Simulation summary

Q: What does transition-state theory on r2SCAN+rVV10 give for the reaction O-H* + SiH3Cl → O-SiH3* + HCl (first ligand exchange) on α-cristobalite SiO2(101) with 4.9 single silanols per nm² (1.63 nm² cell) (remark: this method missed its lab check on barriers)?
A: The log10 of the rate constant of crossing the barrier in s⁻¹ (from the adsorbed state, 300 °C) is 4.8 and the log10 of the rate constant of crossing the barrier in s⁻¹ (from the adsorbed state, 400 °C) is 5.8.

Task: estimate the PW6B95-D3(BJ)//ωB97X-D3(BJ) result for the initial complex of WO2Cl2 with Al(C2H5)3 on the gas-phase ligand-exchange pathway to WO2(C2H5)Cl + Al(C2H5)2Cl (singlet state) (remark: not checked against measurements).
Answer: enthalpy at 298 K relative to the separated reactants -73.8 kJ/mol

Task: estimate the rev-vdW-DF2 result for interstitial nitrogen just below the aluminum-terminated (100) surface of NiAl (adsorbate density 10.6 N nm⁻² (7/cell), lowest-energy subsurface position of the weakest-bound atom for depths down to 2.15 Å, remaining adsorbates on the surface) (remark: metastable, as a structure with another adatom moved lies lower).
Answer: height of N above the clean surface's top atoms -1.22 Å, distance from N to the nearest Al 1.83 Å, distance from N to the nearest Ni 2.03 Å, distance from N to the nearest other N of the layer 2.82 Å and Bader charge of N -1.65 e

Q: What does PBEsol ΔSCF on HSE06 geometries give for a Si atom (bonded to 3 O at 1.62 to 1.68 Å and 1 N at 1.75 Å; 4.4 Å from the defect's centre; 2.8 Å into the amorphous Si4O5N2 from the other interface) at interstitial H (charge +1; 4.9 Å into the amorphous Si4O5N2 from the interface) in a stack of Si4O5N2 on Si(001) (remark: atoms' shifts narrowly missed their lab check; one small model of the interface; the frozen core made Si's shifts 12% too large in test molecules)?
A: The core-level Si 2p binding-energy shift (relative to the same atom without the defect) is 0.39 eV, the initial-state part of the Si 2p shift (relative to the same atom without the defect) is 0.39 eV and the final-state (screening) part of the Si 2p shift (relative to the same atom without the defect) is 0.00 eV.

Task: estimate the DFT-HSE06 result for the (N_{O} + F_{i}) complex in monoclinic zirconium oxide (charge -1, spin 1/2, on the O site with 3 Zr at a mean 2.09 Å, about C1 symmetry, nucleus: Zr with 7 O at 2.05 to 2.29 Å, 4.4 Å from the atom with the most spin) (remark: this charge is never the stable one; the isotropic part is numerically unsure by about 3 MHz; the isotropic part lacks core polarization).
Answer: isotropic ⁹¹Zr hyperfine coupling a -5.17 MHz

Task: estimate the DD-PBE0 on HSE06 geometries result for N on O's site next to N on O's site in anatase TiO2 [I41/amd] (charge -1, spin 1/2, about C1 symmetry, nucleus: Ti with 5 O at 1.92 to 2.00 Å and 1 N at 1.97 Å, 1.97 Å from the atom with the most spin) (remark: this charge is never the stable one; the sign means little, as η is near 1).
Answer: quadrupole coupling eQVzz/h of ⁴⁷Ti -14.2 MHz

Task: estimate the r2SCAN on r2SCAN+rVV10 geometries result for a Cr atom (bonded to 6 C) of intact adsorbed Cr(CO)6 on hydroxylated m-HfO2(-111) with terminal and bridging OH coverages of 2.3 and 2.3 nm⁻² (adsorbate coverage of 0.76 per nm²) (remark: a bond of the surface opens).
Answer: Bader charge of Cr (ground state) 1.22 e, Bader charge of Cr (with the core hole, counting its charge) 0.98 e and adsorbate's gain of Bader electrons with the core hole (which overstates the charge transfer) 0.18

Q: What does rev-vdW-DF2 give for 5-layer WS2 with the layer registry AbA/BcB/CaC/BcB/AbA (stacking sequence read from the bottom up, capital letters denote anions) (remark: not checked against measurements; this method probably binds layers somewhat too strongly)?
A: The interlayer binding energy (per interface) is 22.55 meV/Å².

Task: estimate the LDA on r2SCAN+rVV10 geometries result for a shorted capacitor of polar (Pca21) Hf0.5Zr0.5O2 (001) between O-ended RuO2(100) electrodes (8 cation planes thick, ordered alloy, rutile RuO2 strained to fit the film, abrupt single-domain model, polarization counted from cubic fluorite, with 1/2 O added for each outermost cation at its top interface, polarized toward the top interface) (remark: not checked against measurements; the reference film became distorted at an interface; includes any change in the interface's reconstruction).
Answer: energy change from the stoichiometric interface (relative to O2 at 0 K, uncorrected) -1.01 eV per O added

Q: What does PBE0-D3(BJ)/SMD//B3LYP-D4 give for the NH3-promoted aqueous-phase hydrolysis of the Si-Ge linkage in the SiH(OH)2-GeH3 cluster representing SiGe (explicit solvation by 3 further H2O, 1 mol dm⁻³ etchant, by an associative mechanism) (remark: this method missed its lab check; in ωB97M-V/SMD it lies below a neighboring minimum, so is no barrier from that side)?
A: The Gibbs energy of the second transition state relative to the separated reactants (Si-Ge breaks, 25 °C) is 36.2 kJ/mol.

When Co (phase not stated) is measured, the work function is 5 eV (clean surface in vacuum).
Q: What does RPBE on rescaled PBEsol geometries give for the (40-43) surface of Co [P63/mmc] (unreconstructed, terrace ending in a close pair of planes, vicinal to (10-11), lowest-energy edge termination in PBEsol, whose least coordinated atom is Co with 8 neighbours) (remark: not checked against measurements)?
A: The work function is 4.57 eV.

Task: estimate the DFT-r2SCAN result for an O atom (bonded to 3 Ga; 2.64 Å from the defect) (the lower in coupling of 2 such) at an O vacancy holding one H (charge +1; as H on metal; the missing O was bonded to 2 Ga and 1 Zn; nearest metals Zn at 1.7 Å, Ga at 1.8 Å, Ga at 3.1 Å, Ga at 3.3 Å and Ga at 3.3 Å) in amorphous GaZnO_x (Ga/Zn = 2/1) (remark: such values missed their lab check; a learned potential made the glass).
Answer: quadrupole coupling C_Q of ¹⁷O 4.58 MHz and field-gradient asymmetry η 0.54

Task: estimate the r2SCAN+rVV10 result for a single Pd adatom at a B step (with a triangular microfacet) of Al(111) (remark: this method missed its lab check on barriers; the adatom is metastable, as it's lower once it enters or rearranges the surface).
Answer: hopping barrier on the upper terrace 0.055 eV, hopping barrier along the step's foot 0.621 eV, barrier for descending the step by a hop, from its upper edge 0.648 eV, Ehrlich-Schwoebel barrier by a hop (descent saddle less terrace saddle) 0.536 eV, barrier for descending the step by exchange, from its upper edge 0.060 eV and Ehrlich-Schwoebel barrier by exchange (descent saddle less terrace saddle) -0.053 eV

Task: estimate the transition-state theory with Eckart tunneling on ωB97M-V//ωB97X-D3(BJ) result for the gas-phase abstraction Hf(N(CH3)2)3Cp + H → Hf(CH3NCH2)(N(CH3)2)2Cp + H2 (remark: not checked against measurements).
Answer: log10 of the rate constant in cm³ molecule⁻¹ s⁻¹ (100 °C, high-pressure limit) -12.3, log10 of the rate constant in cm³ molecule⁻¹ s⁻¹ (200 °C, high-pressure limit) -12.0, log10 of the rate constant in cm³ molecule⁻¹ s⁻¹ (300 °C, high-pressure limit) -11.7 and log10 of the rate constant in cm³ molecule⁻¹ s⁻¹ (400 °C, high-pressure limit) -11.5

Q: What does r2SCAN+rVV10 give for TiI4 on Si(111) terminated by one H atom per surface Si atom (molecularly adsorbed at 0.87 per nm²)?
A: The deformation energy of the surface is 0.00 eV, the deformation energy of the adsorbate is 0.00 eV, the interaction energy of the deformed adsorbate and surface is -0.42 eV, the nonlocal dispersion term of the adsorption energy is -0.35 eV, the zero-point energy change on adsorption is 0.01 eV and the highest harmonic wavenumber of the adsorbate is 335 cm-1.

Task: estimate the ωB97M-V/C-PCM//B3LYP-D4 result for aqueous OH⁻ attack on the Si-H bond of Si(SiH3)F2-H, a cluster model of silicon, in the presence of N(CH3)4⁺ (1 M pre-complexed etchant, +3 explicit H2O, associative route) (remark: this method missed its lab check; in ωB97M-V/SMD it lies below a neighboring minimum, so is no barrier from that side).
Answer: Gibbs energy of the third transition state relative to the separated reactants (2 H transfers, 25 °C) -8.4 kJ/mol

Task: estimate the DFT-r2SCAN result for Ir interstitial migration in Ti (titanium) [P6_3/mmc, hexagonal].
Answer: magnetic moment of Ir (in the lowest state) 0 μB, relaxation volume (in the lowest state) 16.1 Å³ and shortest Ir-Ti distance (in the lowest state) 2.35 Å

Q: What does rev-vdW-DF2 give for the Mo(PF3)4 adsorbate on the mixed molybdenum/nitrogen termination of beta-Mo2N(001) (remark: some starts fell apart, so it may be short-lived)?
A: The net Bader charge on the adsorbate is -1.01 e, the work function change on adsorption (one adsorbate per 1.62 nm²) is 1.08 eV and the highest harmonic wavenumber of the adsorbate is 834 cm-1.

Task: estimate the LAK on r2SCAN geometries result for an O atom (bonded to 4 Zn; 3.37 Å from the defect) at interstitial H (charge +1; as a hydroxyl; nearest metals Ga at 2.4 Å, Zn at 2.6 Å, Zn at 2.6 Å, Ga at 2.8 Å and Zn at 3.1 Å) in a-InGaZnO (In:Ga:Zn = 1:3:6) (remark: such values missed their lab check; a learned potential made the glass).
Answer: quadrupole coupling C_Q of ¹⁷O 2.17 MHz

Task: estimate the PBEsol + Landauer transport result for the MnP-type NiSi (111) twin boundary with Al in place of Si (segregant areal density 0.88 nm^-2) (remark: the same calculation in r2SCAN missed its lab check on pure metals' clean boundaries; the solute hardly binds there; the solute's site lies off the boundary plane; may not be converged).
Answer: specific resistance added to the clean boundary's -0.010 fΩ m², specific resistance 1.47 fΩ m², mean electron reflection probability 47.7 % and Landauer conductance per area 0.3252 ×10¹⁵ S/m²

Q: What does harmonic transition-state theory on RPBE//rev-vdW-DF2 give for Si3H8(ads) → SiH3SiH2(ads) + SiH3(ads) on Si-terminated WSi2(112) (tetragonal phase) precovered with 14.5×10¹⁴ F atoms/cm² (1.24 nm² of surface per periodic cell) (remark: the surface itself rearranges; the layer rearranges into a lower form than its reference; the layer has a lower arrangement that the search missed; counts from the reactant's rearranged layer; may include a further rebuilding of the surface; a lower path may have been missed; only an estimate, as no saddle converged; the reactant is unbound in this method, so this means little)?
A: The log10 of the forward rate constant in s⁻¹ (200 °C) is -29.1, the log10 of the forward rate constant in s⁻¹ (300 °C) is -22.2 and the log10 of the forward rate constant in s⁻¹ (400 °C) is -17.4.

Q: What does r2SCAN+rVV10 with HSE06 band edges give for Pb_{Cd} in greenockite (cadmium(II) sulfide)?
A: The zero phonon line (electron capture at charge +1) is 1.38 eV, the relaxation energy (electron capture at charge +1) is 0.36 eV, the mean phonon energy (electron capture at charge +1) is 33 meV, the lower bound on the Huang Rhys factor (electron capture at charge +1) is 11.0, the classical barrier to nonradiative capture (electron capture at charge +1) is 0.72 eV and the emission width at 300 K (electron capture at charge +1) is 0.34 eV.

Task: estimate the B3LYP-D4/C-PCM result for the aqueous cleavage of the Si-Si bond of SiH(SiH3)2-SiH3 (a cluster model of silicon) by OH⁻ (2 further explicit waters, etchant at 1 mol/L, associative path) (remark: this method missed its lab check).
Answer: Gibbs energy rise at 25 °C (between the two points that set ωB97M-V's barrier) 69.5 kJ/mol

Q: What does RPBE//rev-vdW-DF2 give for the reaction NH* → H* + N* on Al-terminated D023-ZrAl3(110) (remark: not checked against measurements)?
A: The reaction energy (each species adsorbed separately) is 0.30 eV.

Q: What does DFT-r2SCAN give for a Ga atom (bonded to 5 O; 3.78 Å from the defect) at an O vacancy (charge +2; the missing O was bonded to 1 In, 1 Ga and 1 Zn; nearest metals Zn at 2.2 Å, In at 2.4 Å, Ga at 2.7 Å, Ga at 3.2 Å and Ga at 3.8 Å) in amorphous In-Ga-Zn oxide (In:Ga:Zn = 1:4:1) (remark: not checked against measurements; a learned potential made the glass; without the cell's charged background, about 0.2 eV higher per unit of positive charge; with the core hole its sign may differ)?
A: The initial-state Ga 1s binding-energy shift (relative to its element's mean in the defect-free film) is -0.22 eV and the initial-state Ga 1s binding-energy shift (relative to the same atom without the defect) is 0.03 eV.

Task: estimate the DFT-r2SCAN result for Y segregated at the Σ9 (221)[1-10] symmetric tilt grain boundary in bcc Mo (lowest-energy site, one solute atom per 0.89 nm²).
Answer: shortest Y-Mo distance from the solute 2.87 Å, Bader charge of the Y solute 1.47 e and Voronoi volume of the Y solute 20.7 Å³

Q: What does DFT-r2SCAN give for potassium interstitial in amorphous Zr41Si11N48 (largest-void insertion with ionic relaxation, mean of the per-site values) (remark: this method missed its lab check; a learned potential made the glass; some hops end in hardly any well; other atoms move most in some hops; single hops understate the barrier to diffusion)?
A: The barrier of the easiest single hop is 2.54 eV and the solution energy at the easiest hop's saddle (against bulk K) is 3.35 eV.

Q: What does transition-state theory on r2SCAN+rVV10 give for the reaction Si-O + H2O → Si-OH + H-O of one molecule with one Si-O bond in amorphous TiSi2O6 (at one 1.61 Å bond picked as typical, with the attacked Si bonded to 4 O, and the leaving O to 2 Si at an angle of 134° to the bond) (remark: not checked against measurements; a learned potential made the glass; other bonds change too; the search is unsure in glasses with a metal; rough, as the saddle's unstable mode wasn't resolved; the attacked bond doesn't fully break; counted from a lower form of the glass; no tunnelling or back reaction)?
A: The log10 of the rate per bond in s⁻¹ (in equilibrium with the gas at 1 bar, 400 °C) is -5.3 and the log10 of the rate per bond in s⁻¹ (in equilibrium with the gas at 1 bar, 900 °C) is -1.0.

Task: estimate the RPBE//rev-vdW-DF2 result for the reaction Rh(CH2CHCH2)3* → Rh(CH2CHCH2)2* + CH2CHCH2* on Rh(211) precovered with 7.3 CO per nm² (1.78 nm² cell) (remark: any barrier to entering the layer is left out).
Answer: energy of the transition state relative to the gas-phase reactant 1.73 eV

Task: estimate the HSE06 on r2SCAN geometries result for an O atom (of a hydroxyl; neighbours Zn at 1.91 Å (which has 3 O), Zn at 1.95 Å (4 O); H at 0.968 Å; 0.97 Å from the defect) at interstitial H (charge +1; as a hydroxyl; nearest metals Zn at 2.5 Å, Zn at 2.6 Å, Ga at 3.3 Å, Zn at 3.4 Å and In at 3.4 Å) in underdense amorphous InGaZnO4 of density 5.24 g/cm³ (remark: such values missed their lab check; a learned potential made the glass; includes a lasting rearrangement of the glass; the sign means little, as η is near 1).
Answer: quadrupole coupling C_Q of ¹⁷O -6.78 MHz and field-gradient asymmetry η 0.96

Q: What does DFT-HSE06 give for the (Hf_{Al} + Hf_{Al}) complex in sapphire (aluminium oxide) (charge -1, spin 1/2, about Ci symmetry, nucleus: Al with 6 O at 1.85 to 1.99 Å, 3.57 Å from the atom with the most spin, mean of 2 alike)?
A: The quadrupole coupling eQVzz/h of ²⁷Al is -4.13 MHz, the field-gradient asymmetry η is 0.49, the net spin on the atom (in its Voronoi cell) is 0.002 electrons, the net s spin on the atom (in its PAW sphere) is 0.001 electrons and the net p spin on the atom (in its PAW sphere) is 0.001 electrons.

Task: estimate the DFT-HSE06 result for Au_{Si} in 3C-carborundum [F-43m, cubic] (3C polytype, charge 0, spin 3/2, about Td symmetry, nucleus: Si with 4 C at 1.88 to 1.89 Å, 6.18 Å from the atom with the most spin, mean of 12 alike).
Answer: net spin on the atom (in its Voronoi cell) 0.004 electrons, net p spin on the atom (in its PAW sphere) 0.002 electrons and net d spin on the atom (in its PAW sphere) 0.001 electrons